Simulation summary

Q: What does r2SCAN give for Sc₅Al₂Bi₂ (space group Cmce)?
A: The magnitude of e²qQ/h at the Bi site is 50.8 MHz and the highest Bi NQR frequency is 8.47 MHz.

Task: estimate the r2SCAN+rVV10 result for BaCa₂MgTe₄ (space group Cmcm).
Answer: m_h* along c 0.29 mₑ, hole effective mass along the a axis 1.4 mₑ and hole eff. mass (b direction) 1.5 mₑ

Task: estimate the r2SCAN result for TaNb8 (space group I4/mmm).
Answer: ħω_p (intraband, unscreened) 7.99 eV, minimum Drude plasma frequency over polarization directions 7.72 eV, lowest plasmon excitation energy 10.43 eV, −Re(ε)/Im(ε) at a wavelength of 633 nm 0.11, solar energy absorption of an opaque layer 31 % and T_vis of a 10 nm film 24 %

Q: What does r2SCAN give for Hf₂BC (space group Cmcm)?
A: The calculated energy gap is 0.00 eV.

Q: What does r2SCAN+U give for CsK2NpO4 (space group C2/m)?
A: The V_zz(Cs) is -28.4 ×10²¹ V/m², the asymmetry parameter η of the Cs EFG tensor is 0.30, the magnitude of e²qQ/h at the Cs site is 2.36 MHz, the highest Cs NQR frequency is 0.500 MHz, the V_zz(K) is 3.86 ×10²¹ V/m² and the asymmetry parameter η of the K EFG tensor is 0.73.

Task: estimate the r2SCAN result for Mg₂Pd₅Pt (space group Pbam).
Answer: average interband ε₂ between 800 and 2500 nm 35

Q: What does r2SCAN+U give for V4O5F7 (space group P1)?
A: The V/N is 12.4 Å3/atom.

Task: estimate the r2SCAN+rVV10 result for SrZn₂Bi₂ (space group I4/mmm).
Answer: V/N 26.9 Å3/atom

Q: What does r2SCAN give for CaMg₃Zn₃ (space group P6₃/m)?
A: The average Bader volume of Ca is 14.0 Å³, the average Bader volume of Mg is 10.9 Å³ and the average Bader volume of Zn is 32.2 Å³.

Task: estimate the r2SCAN+rVV10 result for LiHAt (space group C2/m).
Answer: E above hull 27 meV per atom, calculated density 4.43 g/cm3 and ΔH_f (incl. SOC) -0.658 eV per atom

Task: estimate the r2SCAN result for KScSnF6 (space group P3).
Answer: potassium 3p occupation number per atom 6.0, VBM-referenced center of mass of the occupied K 3p partial DOS -11.08 eV, scandium 3d occupation number per atom 1.0, VBM-referenced center of mass of the occupied Sc 3d partial DOS -4.00 eV, tin 5s occupation number per atom 1.8 and VBM-referenced center of mass of the occupied Sn 5s partial DOS -2.80 eV

Q: What does r2SCAN give for Mn₃InSb₅ (space group P6/mmm)?
A: The average Bader volume of Mn is 12.5 Å³, the average Bader volume of In is 31.1 Å³ and the average Bader volume of Sb is 30.3 Å³.